DFT results

When C2 N2 Nb1 Ti3 (space group R3m) (-4.5% uniaxial strain along [11-20], other dimensions held) is calculated with vdW-DF-cx, the density of states within about 0.2 eV of the Fermi level is 0.352 states/eV per atom.
We ran PBEsol on As2 Mg2 O7 (space group P-1) (remark: doubtful) and found that its hole mass (harmonic mean over directions) is 4.106 m_e.